Computed values

compound	case	theory	remark	initial-state O 1s core-level shift (CLS) from the mean O binding energy in the defect-free film [eV]	O 1s binding energy shift without final-state effects, relative to the same atom in the absence of the defect [eV]
a-InGaZnO4	O atom (bonded to 1 In, 1 Ga and 2 Zn; 3.84 Å from the defect) at an O vacancy (charge 0; the missing O was bonded to 2 Ga and 1 Zn; nearest metals In at 2.1 Å, Zn at 2.1 Å, Ga at 2.2 Å, Ga at 2.9 Å and In at 3.2 Å)	DFT-r2SCAN	not checked against measurements; a learned potential made the glass; with the core hole its sign may differ	0.05	0.21
amorphous In-Ga-Zn-O (In:Ga:Zn = 1:3:2)	O atom (bonded to 2 Ga and 2 Zn; to 2 Ga and 1 Zn without the defect; 3.08 Å from the defect) at an O vacancy (charge +2; the missing O was bonded to 1 In and 2 Ga; nearest metals Ga at 2.2 Å, In at 2.6 Å, Ga at 3.0 Å, Zn at 3.4 Å and In at 3.5 Å)	DFT-r2SCAN	not checked against measurements; a learned potential made the glass; includes a lasting rearrangement of the glass; without the cell's charged background, about 0.2 eV higher per unit of positive charge; with the core hole its sign may differ	0.28	0.17
amorphous In-Ga-Zn-O (In:Ga:Zn = 2:3:1)	O atom (bonded to 3 In and 1 Ga; 3.17 Å from the defect) at interstitial H (charge +1; as a hydroxyl; nearest metals Ga at 2.4 Å, Zn at 2.8 Å, In at 2.8 Å, In at 3.4 Å and In at 3.5 Å)	DFT-r2SCAN	not checked against measurements; a learned potential made the glass; without the cell's charged background, about 0.2 eV higher per unit of positive charge; with the core hole its sign may differ	0.67	0.18
amorphous In-Ga-Zn-O (In:Ga:Zn = 2:1:2)	O atom (bonded to 2 In, 1 Ga and 1 Zn; 3.45 Å from the defect) at an O vacancy (charge 0; the missing O was bonded to 2 In and 2 Zn; nearest metals In at 2.0 Å, In at 2.2 Å, Zn at 2.6 Å, Zn at 3.1 Å and In at 3.7 Å)	DFT-r2SCAN	not checked against measurements; a learned potential made the glass; it may ionize in a larger cell; with the core hole its sign may differ	0.25	-0.11